{"formula": "wurtzite gallium nitride", "case": "B–Ca complex (B_Ga–Ca_Ga), charge 0, spin 1/2, about Cs symmetry, nucleus: Ga with 4 N at 1.92 to 2.02 Å, 5.25 Å from the atom with the most spin, mean of 2 alike", "xc": "hybrid DFT (HSE06)", "CQ(⁶⁹Ga) [MHz]": 18.2, "asymmetry parameter η": 0.30, "integrated spin magnetization in the atom's Voronoi volume [electrons]": 0.000}
{"formula": "β-Ga2O3", "sg": "C2/m", "case": "Be on Ga's site next to a vacancy of Ga, charge -1, spin 1/2, on the Ga site with 4 O at a mean 1.84 Å and the Ga site with 6 O at a mean 2.00 Å, about C1 symmetry, nucleus: Ga with 4 O at 1.81 to 1.85 Å, 4.07 Å from the atom with the most spin", "xc": "PBEsol on HSE06 geometries", "remark": "this charge is never the stable one; the ground state is unsure", "CQ(⁶⁹Ga) [MHz]": -19.9, "integrated spin magnetization in the atom's Voronoi volume [electrons]": 0.002}